First-principles data

With LAK on r²SCAN geometries, we obtain for an In atom (with a share of the trapped electrons; neighbours O at 2.16, 2.24, 2.26 and 2.28 Å; nearest metal In at 2.76 Å; 5.26 Å from the defect) at interstitial H (charge -1; as a hydroxyl; nearest metals Zn at 2.5 Å, In at 2.6 Å, In at 2.6 Å, In at 3.0 Å and In at 3.3 Å) in a-In–Ga–Zn–O with cation ratio In:Ga:Zn = 10:1:1 (remark: such values missed their lab check, which had only other elements; a learned potential made the glass; it may ionize in a larger cell; metals trap two of the electrons, and in HSE06 such forms are almost never as stable as charge +1; the sign means little, as η is near 1) a ¹¹⁵In NMR quadrupolar coupling parameter C_Q of -317 MHz and an electric-field-gradient (EFG) asymmetry η of 0.85.
Calculations on diffusion of the Co vacancy along the coincidence interface of B20 CoSi(001) with Ta-terminated WC-type TaN(0001) (8:21 supercell match, relative rotation 0°, with the strain (-0.5% and -1.5%) applied to TaN) with RPBE (remark: the same calculation in r2SCAN missed its lab check; an idealized interface; not relaxed in its magnetic state; the interface was relaxed in a higher electronic state) yield a migration energy along [100] of 2.61 eV and a migration energy along [010] of 2.67 eV.
With ωB97M-V//r²SCAN+rVV10, we obtain for the reaction O-Sn(NMe2)3* → O-SnH(NMe2)2* + MeN=CH2 (β-hydride elimination; following O-H* + Sn(NMe2)4 → O-Sn(NMe2)3* + HNMe2; the grafted Sn is bonded to one O of the surface) on alpha-cristobalite SiO2 (101) surface, single silanol coverage 4.9 /nm² (surface cell area 1.63 nm²) (remark: not checked against measurements; other bonds change too) a reverse barrier height with respect to the products in their adsorbed state of 2.03 eV.
With rev-vdW-DF2, we obtain for CHCHCCH* on Co/Si-terminated CoSi2(110) a net charge of the adsorbed species by Bader analysis of -2.19 e, an adsorbate-induced work function change, one adsorbate per 1.21 nm² of -0.40 eV and a highest adsorbate normal-mode frequency (harmonic approximation) of 3048 1/cm.
Calculations on a superlattice of alternating rutile TiO2 and SiO2 layers in the (101) orientation (alternating 2 and 1 cation planes, relaxed to zero stress, space group P21/c, ideal rutile axes, single-domain response at constant strain and 0 K) with r²SCAN+rVV10 with PBEsol's Born charges and ε∞ (remark: this method missed its lab check; undoped rutile TiO2 comes out much too soft) yield a lowest principal static dielectric constant of 33.5, an intermediate principal component of the diagonalized static dielectric tensor of 39.7 and an ε_static (largest eigenvalue) of 49.6.
Calculations on polar orthorhombic (Pca21) HfO2 ((011) film at 0% biaxial strain) with r²SCAN+rVV10 yield a mean Born charge of hafnium of 5.20 e and a mean Born charge of oxygen of -2.60 e.
Calculations on the aqueous etch step in which water breaks the Ge-H bond of SiGe (modeled as the cluster GeH(SiH3)2-H) (adduct-free direct route in pure H₂O, 3 explicit waters in addition to the reactants) with ωB97M-V/SMD//B3LYP-D4 (remark: this method missed its lab check) yield a Gibbs free energy of the reactant complex relative to the separated reactants at 25 °C of 21.3 kJ/mol, a Gibbs energy of the activated complex minus that of the isolated reactants at 25 °C (Ge–O formation and Ge–H rupture with 4-fold hydrogen transfer) of 188.1 kJ/mol and a G(product complex) − G(separated reactants) at 25 °C of 29.0 kJ/mol.
Calculations on an O atom (bonded to 2 Ga and 1 Zn; 2.57 Å from the defect) at an O vacancy (charge 0; the missing O was bonded to 2 Ga and 2 Zn; nearest metals Zn at 1.7 Å, Ga at 1.8 Å, Ga at 1.8 Å, Zn at 2.6 Å and Zn at 3.1 Å) in non-crystalline Ga-Zn oxide of metal composition Ga:Zn = 1:1 with r²SCAN (remark: such values missed their lab check; a learned potential made the glass) yield a ¹⁷O C_Q of 5.93 MHz and an electric-field-gradient (EFG) asymmetry η of 0.78.
Calculations on a Zn atom (bonded to 4 O; 3.42 Å from the defect) at an O vacancy (charge 0; the missing O was bonded to 1 Ga and 2 Zn; nearest metals Zn at 1.5 Å, Ga at 1.6 Å, Zn at 1.8 Å, Zn at 3.4 Å and In at 3.6 Å) in amorphous In-Ga-Zn oxide (In:Ga:Zn = 1:1:4) with HSE06 on r²SCAN geometries (remark: such values missed their lab check; a learned potential made the glass) yield a zinc-67 quadrupolar coupling C_Q of -13.8 MHz.
Calculations on the reaction [C2H3O2]* + MoO2Cl2 → Cl* + [C2H3O2]MoO2Cl* at a full inhibitor layer of acetic acid (bound by AcOH → C2H3O2* + ½ H2; 7.6 per nm²) on bare ruthenium(0001) (1.57 nm² surface unit cell) with r²SCAN+rVV10 (remark: an unconfirmed saddle) yield a reacting Mo···O separation at the transition state of 3.86 Å, a reacting Mo···Cl separation at the transition state of 2.92 Å, a reacting Cl···Ru separation at the transition state of 3.43 Å and a reacting O···Ru separation at the transition state of 2.11 Å.
Calculations on B-doped layered hexagonal GaN (4.17% of cation sites, layers held flat) (in-plane cell vectors of the wurtzite phase's (0001) plane scaled by +1% biaxial strain, one special quasi-random Ga46B2N48 cell) with PBEsol (remark: not checked against measurements) yield an energy relative to the wurtzite film of 476.7 meV per formula unit.
With HSE06 + transition-state theory with r²SCAN prefactors, we obtain for missing oxygen atom in amorphous In-Zn oxide with an In-to-Zn atomic ratio of 2:1 (N = 168 atoms, sample 1) (remark: a learned potential made the glass; not checked against measurements) an activation energy for defect diffusion (charge +2, 100–400 °C) of 0.82 eV and an Arrhenius pre-exponential of the diffusivity as log10(D0 in cm²/s), q = +2, T = 100–400 °C of -0.6.
With HSE06, we obtain for the (Zn_Ga–Zn_Ga) defect complex in monoclinic IGZO (P2/m) (Ga and Zn ordered in rows, charge -1, spin 1/2, about Cs symmetry, nucleus: Zn with 4 O at 1.94 to 2.00 Å, 2.46 Å from the atom with the most spin) a ⁶⁷Zn quadrupolar coupling constant CQ of 11.4 MHz, an EFG asymmetry (Vxx − Vyy)/Vzz of 0.18, an atomic spin population (Voronoi partitioning) of 0.015 electrons, a Ns↑ − Ns↓ in the atom's PAW sphere of -0.006 electrons, a spin-up minus spin-down p occupation in the atom's PAW sphere of -0.006 electrons and a Nd↑ − Nd↓ in the atom's PAW sphere of 0.027 electrons.
Calculations on an isolated Mn⁰–Pb⁰ atom pair (for the lowest-energy unrestricted determinant found) with scalar-relativistic r²SCAN yield a number of excess majority-spin electrons at a distance of 0.8 Å of 1, a number of excess majority-spin electrons at a distance of 0.9 Å of 1, a number of excess majority-spin electrons at a distance of 1 Å of 3 and a number of excess majority-spin electrons at a distance of 1.1 Å of 5.
Calculations on an As_Zn center in zinc oxide (1×10²⁰ cm⁻³ of defects in the +3 charge state, neglecting phonon-carrier scattering) with PBEsol (partly with r²SCAN force constants) + T-matrix and Boltzmann transport (remark: the same calculation in r2SCAN missed its lab check on dopants that give free carriers; the defect's scattering is probably a little low) yield an average inverse relaxation time for phonon-defect scattering at 1.5 THz of 4.8 ns⁻¹, an average inverse relaxation time for phonon-defect scattering at 2 THz of 31 ns⁻¹, an average inverse relaxation time for phonon-defect scattering at 3 THz of 120 ns⁻¹ and an average inverse relaxation time for phonon-defect scattering at 4 THz of 94 ns⁻¹.
With ωB97X-D3(BJ), we obtain for gaseous InMe(iBu) (name: isobutyl(methyl)indium) a Hirshfeld charge q(In) of 0.34 e, a methyl ligand charge (Hirshfeld) of -0.20 e, a Hirshfeld charge on the isobutyl ligand of -0.14 e, a net Hirshfeld spin population at the In site of 0.71, a Hirshfeld spin population ρs(CH₃) of 0.13 and a Hirshfeld spin population on the isobutyl ligand of 0.16.
With PBEsol on HSE06 geometries, we obtain for Al on Ga's site next to interstitial N in wurtzite GaN (P63mc) (charge +2, spin 1/2, about C1 symmetry, nucleus: Al with 4 N at 1.84 to 1.91 Å, part of the defect, 1.91 Å from the atom with the most spin) a ²⁷Al nuclear quadrupole coupling constant (NQCC) of 18.1 MHz and an atomic spin population (Voronoi partitioning) of 0.015 electrons.
With PBEsol, we obtain for C migration by the interstitial mechanism in C54 TiSi2 (Fddd) (path: the lowest for long-range travel along one line) (remark: a rival form or path lies close; not checked against measurements) a volume of migration, defined as +∂Em/∂p of 5.9 Å^3, a slope of migration energy vs. tensile biaxial strain in the (001) plane of -268 meV/% and a slope of the hopping barrier versus tensile strain for uniaxial loading along [100] of -81 meV/%.
With transition-state theory on optB88-vdW//r²SCAN+rVV10, we obtain for the reaction W-[C2H6Si]* + HfCl4 → W-HfCl3* + [C2H6Si]Cl* at a full inhibitor layer of dichlorodimethylsilane (bound by SiMe2Cl2 → SiC2H6* + 2 Cl*; 2.0 per nm²) on bare tungsten(110) (10 Pa gas pressure, 1.48 nm² cell) (remark: not checked against measurements; from a constrained structure, not a true saddle; with estimated vibrations) a lg(k/s⁻¹) for the reaction starting from the adsorbed state, 250 °C of -11.2.
Calculations on AlMe2Cl adsorbed on bare cubic TaN(100), distorted (0.65 intact molecules per nm²) with rev-vdW-DF2 (remark: the same calculation in r2SCAN+rVV10 missed its lab check; the thin slab distorts; counts from the monomer, though the vapour can be largely dimers; the surface is metastable, as it has a lower form) yield an E_ads (negative for stable adsorption) of -2.36 eV.
With r²SCAN, we obtain for an In atom (bonded to 5 O at 2.05 to 2.59 Å) in non-crystalline In-Zn oxide of metal composition In:Zn = 1:2 (quenched sample no. 2, free of defects) (remark: such values missed their lab check, which had only other elements; a learned potential made the glass) a ¹¹⁵In NMR quadrupolar coupling parameter C_Q of 280 MHz and an electric-field-gradient (EFG) asymmetry η of 0.75.
Calculations on a Zn atom (bonded to 5 O at 2.01 to 2.17 Å) in a-In–Ga–Zn–O with cation ratio In:Ga:Zn = 1:1:2 (quenched sample no. 1, free of defects) with HSE06 on r²SCAN geometries (remark: such values missed their lab check; a learned potential made the glass; the sign means little, as η is near 1) yield a zinc-67 quadrupolar coupling C_Q of -17.5 MHz.
With ωB97M-V//ωB97X-D3(BJ), we obtain for the gas-phase dissociative ionization e⁻ + NiCl2(py) → NiCl(py) + Cl⁺ + 2 e⁻ (py: pyridine) (remark: not checked against measurements; an electronic state is unsure) a 0 K thermochemical threshold energy of 16.32 eV.
With r²SCAN on r²SCAN+rVV10 geometries, we obtain for 2H-WS2 (P63/mmc) with As on 6.25% of the S sites (2.3×10²¹ cm⁻³) (bulk layered crystal, periodic array of neutral dopants, at the undoped r2SCAN+rVV10 lattice, no spin-orbit coupling) (remark: not checked against measurements) a theoretical forbidden energy gap of the dopant-free host of 1.149 eV.
With PBEsol + Landauer transport, we obtain for the Σ35 (513)[11-2] symmetric tilt grain boundary in rock-salt TiC (remark: the same calculation in r2SCAN missed its lab check on pure metals' clean boundaries) a RA product of 8.72 fΩ m², an average probability of electron reflection of 73.7 % and an areal Landauer conductance of 0.08447 ×10¹⁵ S/m².
Calculations on one Bi atom on a free-standing trigonal-prismatic (1H) MoS2 monolayer with two adjacent S top-bottom pairs missing with rev-vdW-DF2 on r²SCAN+rVV10 geometries (remark: not checked against measurements) yield a trans-sheet penetration energy barrier measured from the as-landed position of 3.64 eV.
With harmonic transition-state theory on r²SCAN+rVV10//rev-vdW-DF2, we obtain for AlHI2(a) → AlHI(a) + I(a) on the Cu(111) facet (remark: the same calculation in rev-vdW-DF2 missed its lab check on barriers; an adsorbate has partly split) a log10 of the reverse rate constant in s⁻¹ at 300 °C, per site at unit coverages of 11.5.
With r²SCAN, we obtain for an O atom (bonded to 1 In, 1 Ga and 1 Zn; 2.01 Å from the defect) at interstitial H (charge -1; as a hydroxyl; nearest metals Ga at 2.3 Å, Ga at 2.8 Å, In at 2.9 Å, Zn at 2.9 Å and In at 3.3 Å) in amorphous In-Ga-Zn oxide (In:Ga:Zn = 2:2:1) (remark: not checked against measurements; a learned potential made the glass; metals trap two of the electrons, and in HSE06 such forms are almost never as stable as charge +1; includes a lasting rearrangement of the glass; without the cell's charged background, about 0.2 eV higher per unit of positive charge; with the core hole its sign may differ) an initial-state O 1s binding energy relative to the average for oxygen in the defect-free film of -0.53 eV and an initial-state ΔBE(O 1s) vs. the same atom without the defect of 0.27 eV.
With r²SCAN ΔSCF on r²SCAN+rVV10 geometries, we obtain for a C atom (bonded to 3 H and N; one of 2 alike) of intact adsorbed HNMe2 on (2×1)-reconstructed Si(100) surface with each dimer atom capped by one F (surface coverage 0.85 nm⁻²) (remark: not checked against measurements) a core-level C 1s binding-energy shift (relative to C bonded to 3 H and N in gaseous HNMe2) of 0.40 eV, an initial-state part of the C 1s shift (relative to C bonded to 3 H and N in gaseous HNMe2) of 2.24 eV and a final-state (screening) part of the C 1s shift (relative to C bonded to 3 H and N in gaseous HNMe2) of -1.84 eV.
Calculations on P42/nmc Hf0.5Zr0.5O2 containing 12.5 cation% V and compensating cation vacancies on 3.12% of the cation sites (zero stress, one Zr14Hf13V4O64 special quasirandom structure (SQS)) with r²SCAN+rVV10 (remark: this method missed its lab check; the tetragonal cell is distorted, and is tetragonal only on average) yield a total energy difference with respect to the polar Pca2_1 polymorph of -25.9 meV per formula unit.
With unimolecular rate theory on PBE0-D3(BJ), we obtain for gaseous CHCF (10 Pa in 100 Pa of N2) (remark: the same calculation in ωB97M-V missed its lab check on main-group rates; faster routes may be missing) a log10(k_max / s⁻¹) for total one-step unimolecular decomposition at 100 °C, with k_max an upper bound of -61.9, a log10(k_max / s⁻¹) for total one-step unimolecular decomposition at 200 °C, with k_max an upper bound of -46.0, a log10(k_max / s⁻¹) for total one-step unimolecular decomposition at 300 °C, with k_max an upper bound of -35.6 and a log10(k_max / s⁻¹) for total one-step unimolecular decomposition at 400 °C, with k_max an upper bound of -28.4.
Calculations on the gas-phase oxidative addition CuCp + NH3 → CuH(NH2)Cp with transition-state theory with Eckart tunneling on CCSD(T)//ωB97X-D3(BJ) (remark: the same calculation in ωB97M-V missed its lab check on rates; a large T1 diagnostic; needs a change of spin, so may be far slower; may be far slower at low pressure; the pair may be trapped as a complex; a path in another spin may be far faster; its basis overbinds saddles with such heavy atoms, so the barrier is probably too low) yield a log10 of the high-pressure-limit rate constant (cm³ molecule⁻¹ s⁻¹) for the triplet pathway at 100 °C of -44.0, a log10 of the high-pressure-limit rate constant (cm³ molecule⁻¹ s⁻¹) for the triplet pathway at 200 °C of -37.2, a log10 of the high-pressure-limit rate constant (cm³ molecule⁻¹ s⁻¹) for the triplet pathway at 300 °C of -32.7 and a log10 of the high-pressure-limit rate constant (cm³ molecule⁻¹ s⁻¹) for the triplet pathway at 400 °C of -29.4.